First-principles data

GaNiMg4 (I422, #97) by HSE06 -> formation energy -0.2 eV per atom
3R-MoS2 (R3m) by PET-MAD-S 1.6+D3(BJ) (machine-learned potential) -> lowest optical phonon at the zone centre (negative if imaginary) 261.5 cm⁻¹
HfGe3O8 (Cmmm, #65) by PBEsol -> elastic Debye temperature 625.1 K
ZnNiLaSi (R3m, #160), on the lattice of LaNiZnAl by PBEsol -> resistivity at 300 K 68 μΩ cm
SnPbSSe (R3m, #160) by PET-MAD-S 1.6 (machine-learned potential) -> formation energy -0.6 eV per atom
rhombohedral Ca3SiO5 by PBEsol -> lowest optical phonon at the zone centre (negative if imaginary) 71.12 cm⁻¹
GaIn2Co3Sc6 (Cmmm, #65) by HSE06 (remark: doubtful) -> volume 19 Å³ per atom
Ga2InSb3 (I-4m2, #119) by PET-MAD-S 1.6+D3(BJ) (machine-learned potential) -> lowest optical phonon at the zone centre (negative if imaginary) 46.81 cm⁻¹, mean lattice thermal conductivity at 300 K 14.57 W/(m K), lattice thermal conductivity across the c axis at 300 K 16.21 W/(m K), mean lattice thermal conductivity at 300 K with a single isotope of each element 14.73 W/(m K)
InNaRb2F6 (I4/m, #87) by PBEsol -> lowest optical phonon at the zone centre (negative if imaginary) 18.05 cm⁻¹, mean electronic relative permittivity 2.192, long-wavelength refractive index (mean over directions) 1.480, birefringence (extraordinary less ordinary index) 0.001
SnMn3As (P-4m2, #115) by HISS -> volume 23 Å³ per atom
elpasolite YNaCs2F6 by HSE06@PBE -> calculated smallest direct gap 9.363 eV
AlGaIn2Sb4 (R3m, #160) by AK13 -> hole mass (harmonic mean over directions) 0.095 m_e
GaInCuAuTe3Se (P1, #1) by PET-OMat-S (machine-learned potential) -> bulk modulus 45 GPa
NbAlBa2O6 (Fm-3m, #225), at 3 GPa by PBEsol -> static dielectric constant 24
Ir2ZnGe (Fm-3m) by PBEsol -> elastic constant C44 72.59 GPa, Drude plasma energy (mean over directions) 4.741 eV, resistivity times mean free path, ρλ (mean over directions) 16.26 10⁻¹⁶ Ω m², Poisson's ratio (Hill average) 0.405, longitudinal speed of sound in a polycrystal 4.421 km/s, transverse speed of sound in a polycrystal 1.765 km/s
Al4Cu4Mo3V (I4mm, #107), at 16 GPa by MN15-L -> density of states within about 0.4 eV of the Fermi level 0.442 states/eV per atom